Simulation summary

crystal & symmetry & system & theory & result \\
\hline
Rh$_3$Mo$_2$ & P-3m1 & - & MACE-MPA-0 (machine-learned potential) & lowest zone-center optical phonon frequency (negative if imaginary) -57.61 cm⁻¹ \\
LaAgO2 & P63/mmc & at 20 GPa & BLYP & lowest zone-center optical phonon frequency (negative if imaginary) -30.61 cm⁻¹; ⟨ε$_∞$⟩ 4.910; long-wavelength index of refraction (isotropic average) 2.216; signed birefringence (n$_ε$ − n$_ω$) -0.066 \\
AlB$_2$N$_3$ & Imm2 & [010]–[001] shear strain: +1.5% & DFT (PBE) & lowest zone-center optical phonon frequency (negative if imaginary) 352.9 cm⁻¹; ⟨ε$_∞$⟩ 4.781; long-wavelength index of refraction (isotropic average) 2.187 \\
RhPbSrO$_4$ & I4mm & - & MACE-MPA-0 (machine-learned potential) & lowest zone-center optical phonon frequency (negative if imaginary) -58.07 cm⁻¹ \\
Mg$_2$HgSe$_3$ & P-3m1 & - & PET-OMat-S (machine-learned potential) & lowest zone-center optical phonon frequency (negative if imaginary) -53.19 cm⁻¹ \\
O3-ScNaO$_2$ & - & +2.4% axial strain along [0001] at fixed cross-section & DFT (PBE) & lowest zone-center optical phonon frequency (negative if imaginary) 144.5 cm⁻¹ \\
ordered TiSi$_{0.5}$Ge$_{0.5}$ & P-6m2 & - & optB88-vdW & lowest zone-center optical phonon frequency (negative if imaginary) 173.0 cm⁻¹ \\
Al$_2$Mg & P-3m1 & - & PET-OMat-S (machine-learned potential) & lowest zone-center optical phonon frequency (negative if imaginary) 121.9 cm⁻¹ \\